Calculated properties

PBEsol gives the Sc3Ga2N5(1 1 0) surface (No. 139) (4.4 Å thick film) a surface energy of 1.1 J m⁻².
PBE gives InSc3Al2N6 (No. 8) a heat of formation of -1.2 eV atom⁻¹.
PBE gives a neutral Sn vacancy in SnSi7 (R3m) (32-atom cell) an average outward displacement of the defect's nearest neighbors of -0.459 angstrom and a maximum displacement of a host atom from its unrelaxed position of 0.679 angstrom.
PBE gives the Ti2TaWN2(1 1 0) surface (No. 99) (8.6 Å thick film) (remark: doubtful: it includes the strain energy of another functional's geometry) a surface energy of 1.4 J m⁻².
PBEsol predicts that a Sn_In center in In2GaAlO6 (No. 187) (1 out of 6) has a ΔE_sub of 1.0 eV.
r2SCAN gives a Ta_Zr center in ZrSe2 (No. 14) (dopant: Ta, 12.5%) a unit-cell edge length a of 6.432 angstrom, a lattice parameter b of 6.684 angstrom, a c-axis lattice parameter of 6.674 angstrom, a doped-site bond distance d_avg, averaged over the 7 nearest neighbours of 2.686 angstrom and a relative variation of the volume per atom of -0.952 %.
HSE06 predicts that a sheet of ZrSnS4 (No. 10) (thickness of 2 layers) has a calculated electronic band gap of 1.0 eV.
PBEsol predicts that Y4InCu3 (No. 229) has a heat of formation of -0.3 eV atom⁻¹.
optB88-vdW gives a (0001) film of Al2O3 (thickness ≈ 9 Å, V substituted for the outermost Al) a mean density of states in a window of roughly ±0.2 eV centred on EF of 0.509 states/eV per atom, a spin polarization P close to the Fermi level of 100 % and a largest local spin magnetic moment μ_spin of 1.903 μ_B.
PBE predicts that CrB4 (No. 71) (remark: doubtful: it includes the strain energy of another functional's geometry) has a heat of formation of -0.3 eV atom⁻¹.
MACE-MPA-0 (machine-learned potential) predicts that In3GaSc2N6 (Cm) has an average volume per atom of 15 A^3/atom.
TPSS gives Si5C4Sn (No. 1) a mean density of states in a window of roughly ±0.4 eV centred on EF of 0.090 states/eV per atom.